Computed values

formula & space group & case & method & RMS displacement of Hg along one axis at 298 K (r2SCAN) [Å] \\
\hline
YbHgSn & P63mc & element: Hg & r²SCAN, harmonic & 0.126 \\